## PtNi (No. 59)
r2SCAN results
remark: doubtful
mean Fermi velocity: 3.283 10⁵ m/s

## B2 IrAl (No. 221)
LAK results
mean Fermi velocity: 4.866 10⁵ m/s